Calculations on the reaction Hf(MeCp)2Me2 → C14H19Hf* + H* (by C-H scission, with the H going to the surface's N; Hf(MeCp)2Me2 = dimethylbis(methylcyclopentadienyl)hafnium) on TiN(100) (clean surface) (A = 1.78 nm² per cell) with optB88-vdW//r²SCAN+rVV10 (remark: r2SCAN+rVV10 missed its lab check on barriers) yield a ΔE‡ (from the adsorbed state) of 1.23 eV and a ΔE‡ relative to the separated reactants of 0.03 eV.